Sn2PbSi [No. 187]
functional: HSE06 hybrid DFT
lowest optical phonon at the zone centre (negative if imaginary): 22.35 cm⁻¹

Ag2SiSe3 [P21/c], -3.6% uniaxial strain along [010]
functional: r2SCAN meta-GGA
lowest optical phonon at the zone centre (negative if imaginary): 20.83 cm⁻¹

NbPt [No. 123]
functional: DFT (PBEsol)
lowest optical phonon at the zone centre (negative if imaginary): 144.4 cm⁻¹

AcCuTeO6 [No. 149]
functional: SevenNet-l3i5+D3(BJ) (machine-learned potential)
lowest optical phonon at the zone centre (negative if imaginary): 92.74 cm⁻¹

SrIr2O6 [No. 162], [11-20]–[1-100] shear strain: +3.6%
functional: SevenNet-0 (machine-learned potential)
lowest optical phonon at the zone centre (negative if imaginary): 90.97 cm⁻¹

VC2 [No. 191], lattice fixed to that of VB2
functional: DFT (PBEsol)
lowest optical phonon at the zone centre (negative if imaginary): -457.6 cm⁻¹

Ba4SnSiTe8 [Pm]
functional: r2SCAN meta-GGA
lowest optical phonon at the zone centre (negative if imaginary): -26.06 cm⁻¹

Mn2FeAl [No. 123], lattice fixed to that of Mn2FeGa
functional: HSE06 hybrid DFT
remark: doubtful: it relaxed to a cell whose proportions differ from the given one's by over 8%
lowest optical phonon at the zone centre (negative if imaginary): 182.2 cm⁻¹

LaLuO3 [No. 187]
functional: r2SCAN meta-GGA
lowest optical phonon at the zone centre (negative if imaginary): 80.51 cm⁻¹
mean lattice thermal conductivity at 300 K: 11.73 W/(m K)
lattice thermal conductivity across the c axis at 300 K: 9.624 W/(m K)
lattice thermal conductivity along the c axis at 300 K: 15.95 W/(m K)
mean lattice thermal conductivity at 300 K with a single isotope of each element: 11.74 W/(m K)

MnBi2 [No. 58]
functional: DFT (PBEsol)
remark: not the ground state
lowest optical phonon at the zone centre (negative if imaginary): 46.50 cm⁻¹

Zr2VRh [No. 123]
functional: r2SCAN meta-GGA
lowest optical phonon at the zone centre (negative if imaginary): 118.8 cm⁻¹

In3AlSb2As2 [No. 5], at 0.5 GPa
functional: r2SCAN meta-GGA
lowest optical phonon at the zone centre (negative if imaginary): 51.07 cm⁻¹

Hf2Ge [No. 140]
functional: r2SCAN meta-GGA
lowest optical phonon at the zone centre (negative if imaginary): 92.11 cm⁻¹

FeNi2Te4 [No. 12], at 10 GPa
functional: PET-OMat-S (machine-learned potential)
lowest optical phonon at the zone centre (negative if imaginary): 58.83 cm⁻¹

BaCaSe2O6 [No. 148]
functional: SevenNet-0+D3(BJ) (machine-learned potential)
lowest optical phonon at the zone centre (negative if imaginary): 76.67 cm⁻¹

LiCaAs [No. 187]
functional: PET-MAD-S 1.6 (machine-learned potential)
lowest optical phonon at the zone centre (negative if imaginary): 118.8 cm⁻¹